First-principles data

Compound & Symmetry & Case & Functional & N(E) within ~0.4 eV of E_F [states/eV per atom] \\
\hline
monoclinic Pt4 S1 Se5 Te2 & Pm & neutral platinum vacancy (V_{Pt}) (next to 1 S, 3 Se and 2 Te), 24-atom supercell & r2SCAN+rVV10 & 0.299 \\
hexagonal tungsten monocarbide & - & - & vdW-DF-cx & 0.166 \\